Calculated properties

Crystal & System & Functional & Voronoi spin population of the atom [electrons] \\
\hline
Si & H_i-Pd_Si associate, charge 0, spin 1/2, about C1 symmetry, nucleus: Si with 4 Si at 2.35 to 2.36 Å, 3.83 Å from the atom with the most spin & PBEsol on HSE06 geometries & 0.027 \\